Computed values

## zinc blende SiGe, Sb_Si–V_Si center, chemically ordered alloy, total spin moment of 1 μ_B in the 0 charge state and 2 μ_B in the -1 charge state
DFT-HSE06 results
remark: the same atoms are lower as another defect; the spin is unsure; such energies were too low in their lab check
vertical emission energy if radiative (electron capture at charge 0): 0.48 eV
vertical photoionization energy (electron release from charge -1): 0.70 eV
vertical emission energy if radiative (hole capture at charge -1): 0.39 eV
vertical photoionization energy (hole release from charge 0): 0.62 eV

## monoclinic ZrO2, vanadium-on-Zr substitution, total spin moment of 2 μB in the -1 charge state and 3 μB in the -2 charge state
DFT-r2SCAN results
remark: the host also self-traps holes; such energies were too low in their lab check
vertical emission energy if radiative (hole capture at charge -2): 2.89 eV

## monoclinic HfO2 (space group P2_1/c), Ti_Hf–N_i center, total magnetic moment 0 μB for q = +3 and 1 μB for q = +2, metastable configuration at q = +3
HISS results
remark: such values missed their lab check
vertical emission energy if radiative (electron capture at charge +3): 3.36 eV
vertical photoionization energy (electron release from charge +2): 6.43 eV

## β-Ga2O3 (space group C2/m), C on O's site next to a vacancy of O, on the O site with 4 Ga neighbours at a mean 2.01 Å and the O site with 3 Ga neighbours at a mean 1.87 Å, net spin 1 μB at charge +3 and 0 μB at charge +2
DFT-HSE06 results
remark: one charge is never the lowest (negative U); the pair isn't bound at some charges; such energies were too low in their lab check
vertical emission energy if radiative (electron capture at charge +3): 1.78 eV